amorphous SiO2 with 4.1 OH per nm², band of the Si-O stretch of OH bonded to Hf and Si (one mode per cell) at the reacting site after the step O-H* + O-Hf(OH)3* → (O)2Hf(OH)2* + H2O (earlier: HfCl4 binds at O-H and loses Cl as HCl, then H2O replaces the grafted group's Cl with OH, releasing HCl (three times)), 1.5 nm² cell / GGA-PBEsol (remark: such values missed their lab check in r2SCAN+rVV10; one small patch, and a learned potential made the glass; the product may have lower forms) / harmonic frequency: 839 cm⁻¹